Q: What does r2SCAN+rVV10 give for the etch step (*Si)(*SiF)SiF2 + HF(g) → (*Si)SiF3 + *SiHF (HF breaking the Si-Si chain bond; once the site has reacted with 1 F2) on Si(110) surface with each topmost Si atom bonded to one F atom (1.25 nm² surface cell) (remark: not checked against measurements)?
A: The initial-state adsorption energy E_ad (negative for binding) is -0.32 eV and the product energy relative to the separated reactants is -1.14 eV.

Task: estimate the HSE06-D3(BJ)//r2SCAN+rVV10 result for the reaction O-H* + SiMe3Cl → O-SiMe3* + HCl (first ligand exchange) on OH-terminated α-cristobalite SiO₂(101), 4.9 single SiOH/nm² (1.63 nm² surface cell) (remark: not checked against measurements).
Answer: pre-reaction adsorption energy, negative when bound -0.66 eV, energy change on going from the separated reactants to the separated products -0.32 eV, reaction energy at the most stable site found, from separated reactants to separated products -0.38 eV, ΔE_rxn from the separated reactants to the adsorbed products, prior to desorption -0.60 eV and desorption energy of the gaseous product 0.28 eV

Task: estimate the r2SCAN+rVV10 result for the etch step (*N)2(*NH)Si(OH) + H2O(g) → (*N)2Si(OH)2···*NH2 (H2O adding across the Si-N back bond (to *NH)) on (0001) face of beta-Si₃N₄ carrying 6.0 OH and 6.0 NH groups per square nanometer (1.50 nm² surface cell) (remark: not checked against measurements; the surface is metastable, as it has a lower form).
Answer: initial-state adsorption energy E_ad (negative for binding) -0.64 eV and product energy relative to the separated reactants 0.89 eV

Q: What does HSE06-D3(BJ)//r2SCAN+rVV10 give for the reaction Ge-H* + Hf(NMe2)4 → Ge-Hf(NMe2)3* + HNMe2 (ligand exchange on a hydrogen-ended surface) on H-saturated Ge(100)-(2×1) dimer surface, one H per dimer atom (1.28 nm² surface cell) (remark: not checked against measurements)?
A: The pre-reaction adsorption energy, negative when bound is -0.84 eV, the energy change on going from the separated reactants to the separated products is -0.76 eV, the ΔE_rxn from the separated reactants to the adsorbed products, prior to desorption is -1.09 eV and the desorption energy of the gaseous product is 0.33 eV.

Q: What does HSE06-D3(BJ)//r2SCAN+rVV10 give for the ligand transfer F* + SiCl4 → Cl* + SiFCl3, which hands Cl to a top La atom (originally bonded to 9 F; already with 2 Cl in place of as many F) on LaF₃(0001) facet (1.33 nm² surface cell) (remark: not checked against measurements)?
A: The binding energy of the reactant on the surface before reaction (negative if bound) is -0.76 eV.

Q: What does r2SCAN+rVV10 give for the ligand transfer F* + SnCl4 → Cl* + SnFCl3, which hands Cl to a top Zn atom (originally bonded to 4 F and 1 O) on fluorinated (101̄0) facet of wurtzite-phase ZnO carrying 11.9 F per square nanometre (1.34 nm² surface cell) (remark: not checked against measurements; the surface is metastable, as it has a lower form)?
A: The binding energy of the reactant on the surface before reaction (negative if bound) is -1.10 eV, the energy change of reaction, separated reactants to products after desorption is -0.26 eV, the ΔE_rxn (separated reactants → adsorbed products, before desorption) is -1.36 eV and the product desorption energy is 1.10 eV.

Task: estimate the HSE06-D3(BJ)//r2SCAN+rVV10 result for the reaction B(CH3)3(g) → B(CH3)2* + CH3* (dissociative adsorption) at two neighbouring top atoms (bare Si and bare Si) on otherwise H-covered 4H-SiC(0001) (0.98 nm² cell) (remark: not checked against measurements; its electronic state is in doubt).
Answer: pre-reaction adsorption energy, negative when bound -1.05 eV and reaction energy from separated reactants to product -2.91 eV

Q: What does r2SCAN+rVV10 give for the reaction Si2H6(g) → SiH3* + SiH3* (dissociative adsorption) at the two atoms of one dimer (bare Si and bare Si) on Si(001)-(2×1) with H on the surrounding sites and one Ge atom in the nearest non-bonded equivalent top-layer site (2.36 nm² surface cell) (remark: not checked against measurements)?
A: The pre-reaction adsorption energy, negative when bound is -0.42 eV and the reaction energy from separated reactants to product is -2.69 eV.

Task: estimate the RPBE//r2SCAN+rVV10 result for the reaction SiH3CH3(g) → SiH2CH3* + H* (dissociative adsorption) at the two atoms of one dimer (bare Si and bare Si) on bare Si(001)-2×1 surface with one P atom occupying the closest equivalent top-layer position that has no bond to the site (2.36 nm² surface cell) (remark: not checked against measurements).
Answer: pre-reaction adsorption energy, negative when bound 0.06 eV and reaction energy from separated reactants to product -1.75 eV

Q: What does HSE06-D3(BJ)//r2SCAN+rVV10 give for the reaction SiH4(g) + NH2* → NH(SiH3)* + H2(g) (exchange with a surface group; the two bonds swap partners) at a surface Ga atom on GaN(0001) surface with spectator H adatoms away from the reaction site (3/4 ML H, with an H-terminated Ga neighbour, 1.05 nm² supercell) (remark: not checked against measurements; the surface rearranged as it relaxed)?
A: The pre-reaction adsorption energy, negative when bound is -0.68 eV, the energy change on going from the separated reactants to the separated products is -0.61 eV, the ΔE_rxn from the separated reactants to the adsorbed products, prior to desorption is -0.87 eV and the desorption energy of the gaseous product is 0.25 eV.

Q: What does RPBE//r2SCAN+rVV10 give for the reaction Hf(NEtMe)4 → Hf(NEtMe)3* + NEtMe* (dissociative adsorption) on bare monoclinic HfO2(-111) (1.31 nm² cell) (remark: not checked against measurements; a more strongly bound state lies off this path)?
A: The pre-reaction adsorption energy, negative when bound is 0.69 eV.